Computed values

1. ZrTiMoIr (#216), Ti_Ir[0], 32-atom cell: HISS density of states within about 0.4 eV of the Fermi level 0.448 states/eV per atom
2. BaPd3Ge (#74), V_Pd[0] (site 2 of 2), 30-atom cell: r2SCAN+SOC density of states within about 0.4 eV of the Fermi level 0.400 states/eV per atom
3. YAlSi (P31m), neutral Y vacancy, 54-atom cell, from the pure elements: PET-OMAD-S (machine-learned potential) formation energy 2.84 eV
4. GeSi3C3Sn (#156): SCAN formation energy 0.38 eV per atom
5. CaPdGa2Ge(100) (#107), 8.2 Å film: vdW-DF3-opt1 density of states within about 0.2 eV of the Fermi level 0.315 states/eV per atom
6. Ti4S6TeSe (Cm): r2SCAN+D3(BJ) density 3.963 g/cm³, mean distance to the nearest neighbour 2.442 Å, lattice constant a 11.97 Å, lattice constant b 6.897 Å, lattice constant c 8.450 Å, β of the conventional cell 134.8 °
7. TiAg2F8 (#164): PBEsol calculated band gap 0.00 eV
8. HfPt2Au (P4/mmm), (110) surface, 7.3 Å film: LDA (remark: doubtful: it includes the strain energy of another functional's geometry) surface energy 1.67 J/m²